{"compound": "SrCs2F4", "space_group": "#139", "system": "+1% biaxial strain in the (001) plane", "method": "DFT-PBEsol", "atomic volume [Å³/atom]": 23.8}
{"compound": "SnCdCuAgSe2S2", "space_group": "#1", "method": "PET-OMat-S (machine-learned potential)", "atomic volume [Å³/atom]": 25.1}
{"compound": "FePt2Ni", "space_group": "P4/mmm", "system": "-1.5% uniaxial strain along [001]", "method": "OFR2", "atomic volume [Å³/atom]": 13.2}
{"compound": "FeCaSrBaO5", "space_group": "#44", "method": "PET-OMat-S (machine-learned potential)", "atomic volume [Å³/atom]": 14.7}